Calculated properties

According to r2SCAN meta-GGA, MgAl6O10 (Cm, no. 8) has a net magnetization of 0.0 μB per atom.